Simulation summary

[hybrid DFT (HSE06)] alpha-quartz SiO2, aluminum on the silicon site paired with gallium on the silicon site (Al(Si)–Ga(Si)), charge -1, spin 1/2, about C1 symmetry, nucleus: Si with 4 O at 1.58 to 1.62 Å, 3.91 Å from the atom with the most spin (remark: the isotropic part lacks core polarization): principal ²⁹Si hyperfine value (smallest in size) = 0.52 MHz, principal ²⁹Si hyperfine value (middle in size) = 1.34 MHz, principal ²⁹Si hyperfine value (largest in size) = 1.62 MHz
[hybrid DFT (HSE06)] 4H-SiC, titanium on the silicon site paired with nitrogen at an interstitial site (Ti(Si)–N(i)), 4H polytype, charge 0, spin 1/2, on the quasi-cubic site of Si, about Cs symmetry, nucleus: Si with 1 N at 1.67 Å and 3 C at 1.85 to 1.86 Å, 1.67 Å from the atom with the most spin (remark: the isotropic part lacks core polarization): principal ²⁹Si hyperfine value (smallest in size) = 21.2 MHz, principal ²⁹Si hyperfine value (middle in size) = 21.3 MHz, principal ²⁹Si hyperfine value (largest in size) = 22.0 MHz